DFT results

We ran HSE06 on Zn on Si's site next to interstitial Cu in diamond cubic Si (space group Fd-3m) (charge +1, spin 1, about C3v symmetry, nucleus: Si with 4 Si at 2.36 to 2.37 Å, 3.79 Å from the atom with the most spin, mean of 6 alike) (remark: the ground state is unsure; probably depends on the cell's size; the isotropic part lacks core polarization) and found that its ²⁹Si principal hyperfine coupling constant (smallest in magnitude) is -2.39 MHz, its ²⁹Si A-tensor principal component of second-largest magnitude is -2.53 MHz and its ²⁹Si HF tensor principal value Aii (largest in magnitude) is -9.30 MHz.